At the r2SCAN+rVV10 + spin-orbit coupling level, Nb on N's site in free-standing monolayer h-BN (remark: the same atoms are lower as another defect; the conduction band edge is a weakly bound state; such values missed their lab check) shows a transition level below conduction band (+1/0) of 4.00 eV and a transition level below conduction band (0/-1) of 1.47 eV.
According to HSE06 (relaxed in HSE06), interstitial O in amorphous In-Zn oxide (In:Zn = 5:1) (at a site where it rests at charge 0 as a peroxide ion, with O bonded to In at 2.12 Å, In at 2.19 Å, and O bonded to In at 2.18 Å, In at 2.42 Å) (remark: a learned potential made the glass; not checked against measurements, and a related check on crystals missed; one site in one model) has a transition level below conduction band (-1/-2) of 0.94 eV, a transition level above valence band (0/-2) of 1.68 eV and a transition level above valence band (-1/-2) of 1.10 eV.
According to HSE06 (relaxed in HSE06), O interstitial in amorphous In<sub>2</sub>O<sub>3</sub> (where, in charge state 0, a peroxide bond joins an O with 2.15 and 2.40 Å bonds to In and an O with 2.20, 2.23 and 2.26 Å bonds to In) (remark: a learned potential made the glass; not checked against measurements, and a related check on crystals missed; one site in one model; a lower form of another sort isn't counted) has a transition level below conduction band (0/-1) of -0.09 eV, a transition level below conduction band (-1/-2) of 1.21 eV, a transition level above valence band (0/-1) of 2.10 eV and a transition level above valence band (-1/-2) of 0.80 eV.
At the DD-PBE0 level, a substitutional nitrogen impurity (N_O) in an amorphous oxide of In and Ga in the atomic ratio 1:5 (O site, d(Ga–O) = 1.86, 1.89 Å and d(In–O) = 2.08 Å in the defect-free cell) (remark: a learned potential made the glass; not checked against measurements, and a related check on crystals missed; one site in one model; includes a lasting rearrangement of the glass) shows a transition level below conduction band (+1/-1) of 2.17 eV and a transition level above valence band (+1/-1) of 2.26 eV.
According to HSE06 (relaxed in HSE06), O interstitial in amorphous In-Zn-O (In:Zn = 1:2) (average over sites) (remark: a learned potential made the glass; not checked against measurements, and a related check on crystals missed; the RPA puts such levels lower in energy) has a transition level below conduction band (0/-2) of 0.76 eV.
According to HSE06 (relaxed in HSE06), a-In-Hf-Zn-O (In:Hf:Zn = 3:1:2) containing an H_i defect (145-atom supercell, sample 4) (remark: a learned potential made the glass; not checked against measurements; the RPA puts such levels lower in energy) has a transition level below conduction band (+1/-1, between each charge's most stable site, counting only the hydride at -1) of -0.47 eV and a transition level below conduction band (+1/-1, between each charge's most stable site) of -0.34 eV.
According to HSE, a-In-Ga-Zn-O (In:Ga:Zn = 1:2:1) containing an O_i defect (site hosting a peroxide anion at net defect charge 0, cation–O distances 1.87 Å (Ga) and 2.22 Å (Zn) for one atom, 1.96 Å (Zn) and 2.15 Å (In) for the other) (remark: a learned potential made the glass; not checked against measurements, and a related check on crystals missed; a single hole may be bound too weakly; one site in one model; includes a lasting rearrangement of the glass) has a transition level below conduction band (0/-1) of 0.83 eV, a transition level above valence band (0/-1) of 1.98 eV and a transition level above valence band (-1/-2) of 1.29 eV.
At the HSE06 (relaxed in HSE06) level, a substitutional chlorine impurity (Cl_O) in an amorphous oxide of Ga and Zn in the atomic ratio 1:1 (O site, d(Ga–O) = 1.85, 1.89 Å and d(Zn–O) = 1.97 Å in the defect-free cell) (remark: a learned potential made the glass; not checked against measurements; one site in one model; one of its charges may have a lower form; includes a lasting rearrangement of the glass) shows a transition level below conduction band (+1/-1) of -0.27 eV.
According to DD-PBE0, low-density a-InGaZnO<sub>4</sub> (5.53 g/cm³) with interstitial H (average over sites) (remark: a learned potential made the glass; not checked against measurements; some of its traps are shallow in r2SCAN, and may ionise in a larger cell) has a transition level below conduction band (+1/-1) of -0.05 eV.
At the HSE level, O interstitial in amorphous Ga-Zn-O (Ga:Zn = 2:1) (at a site where it rests at charge 0 as a peroxide ion, with O bonded to Ga at 1.90 Å, and O bonded to Zn at 2.05 Å, Zn at 2.08 Å, Ga at 2.19 Å) (remark: a learned potential made the glass; not checked against measurements, and a related check on crystals missed; a single hole may be bound too weakly; one site in one model; includes a lasting rearrangement of the glass) shows a transition level below conduction band (0/-1) of 1.01 eV, a transition level below conduction band (-1/-2) of 1.55 eV, a transition level above valence band (0/-1) of 2.15 eV and a transition level above valence band (-1/-2) of 1.60 eV.
According to DD-RSH-CAM, interstitial Zn in ferroelectric LiNbO3 in R3c (remark: a lower state may be missing; the guest may have taken a host atom's site; this method missed its lab check) has a transition level below conduction band (+2/+1) of 0.94 eV.
According to HISS, a-In-Ga-Zn-O (In:Ga:Zn = 2:1:1) containing an O_i defect (site hosting a peroxide anion at net defect charge 0, cation–O distances 2.05 Å (Ga), 2.49 and 2.60 Å (both In) for one atom, 2.15 and 2.21 Å (both In) for the other) (remark: a learned potential made the glass; not checked against measurements, and a related check on crystals missed; a single hole may be bound too weakly; one site in one model; includes a lasting rearrangement of the glass; a lower form of another sort isn't counted) has a transition level below conduction band (0/-1) of 0.20 eV and a transition level above valence band (0/-1) of 3.03 eV.